DFT results

At the DFT-HSE06 level, the Hf_Al–C_O complex in alpha-Al2O3 (in its lowest form at each charge) (remark: not checked against measurements) shows a relaxation volume (charge +1, Fermi level at the valence band top) of 15.0 Å³, a relaxation volume (charge +1, Fermi level at the conduction band bottom) of 23.2 Å³, a slope of the formation energy with tensile biaxial strain in the (001) plane (charge +1, Fermi level at the valence band top) of -370 meV/%, a slope of the formation energy with tensile strain under uniaxial stress along [100] (charge +1, Fermi level at the valence band top, minimum over orientations) of -145 meV/% and a slope of the formation energy with tensile strain under uniaxial stress along [100] (charge +1, Fermi level at the valence band top, maximum over orientations) of -116 meV/%.
At the DD-r²SCAN level, the Li_Ga–Fe_Ga complex in wurtzite GaN (in its lowest form at each charge) (remark: the spin is unsure; not checked against measurements) shows a relaxation volume (charge 0) of 3.1 Å³, a slope of the formation energy with tensile biaxial strain in the (001) plane (charge 0) of -78 meV/%, a slope of the formation energy with tensile strain under uniaxial stress along [100] (charge 0, minimum over orientations) of -37 meV/% and a slope of the formation energy with tensile strain under uniaxial stress along [100] (charge 0, maximum over orientations) of -21 meV/%.
According to DFT-r2SCAN, the O_C–Ge_Si complex in 4H-SiC (in its lowest form at each charge) (remark: not checked against measurements) has a relaxation volume (charge 0) of 5.3 Å³, a slope of the formation energy with tensile biaxial strain in the (001) plane (charge 0) of -100 meV/%, a slope of the formation energy with tensile strain under uniaxial stress along [100] (charge 0, minimum over orientations) of -114 meV/% and a slope of the formation energy with tensile strain under uniaxial stress along [100] (charge 0, maximum over orientations) of 87 meV/%.
At the DD-r²SCAN level, the N_O–La_Hf complex in ZrHfO4 (Pc) (an ordered alloy, in its lowest form at each charge) (remark: the pair may not be bound; not checked against measurements) shows a relaxation volume (charge -2, Fermi level at the valence band top) of 18.7 Å³, a relaxation volume (charge -2, Fermi level at the conduction band bottom) of 14.3 Å³, a slope of the formation energy with tensile biaxial strain in the (001) plane (charge -2, Fermi level at the valence band top) of -333 meV/% and a slope of the formation energy with tensile strain under uniaxial stress along [100] (charge -2, Fermi level at the valence band top) of -48 meV/%.
According to DFT-HSE06, the V_O–Sc_Hf complex in monoclinic HfO2 (P21/c) (in its lowest form at each charge) (remark: not checked against measurements) has a relaxation volume (charge 0) of -1.6 Å³.
According to DD-r²SCAN, the Ga_Zr–C_O complex in baddeleyite (ZrO2) (in its lowest form at each charge) (remark: not checked against measurements) has a relaxation volume (charge -3, Fermi level at the valence band top) of 13.2 Å³, a relaxation volume (charge -3, Fermi level at the conduction band bottom) of 12.2 Å³, a slope of the formation energy with tensile biaxial strain in the (001) plane (charge -3, Fermi level at the valence band top) of -165 meV/% and a slope of the formation energy with tensile strain under uniaxial stress along [100] (charge -3, Fermi level at the valence band top) of -219 meV/%.
According to DD-r²SCAN, the V_P–Zn_Ga complex in zincblende GaP (in its lowest form at each charge) (remark: not checked against measurements) has a relaxation volume (charge +2, Fermi level at the valence band top) of 16.9 Å³, a relaxation volume (charge +2, Fermi level at the conduction band bottom) of 11.2 Å³, a slope of the formation energy with tensile biaxial strain in the (001) plane (charge +2, Fermi level at the valence band top) of -110 meV/%, a slope of the formation energy with tensile strain under uniaxial stress along [110] (charge +2, Fermi level at the valence band top, minimum over orientations) of -64 meV/% and a slope of the formation energy with tensile strain under uniaxial stress along [110] (charge +2, Fermi level at the valence band top, maximum over orientations) of -44 meV/%.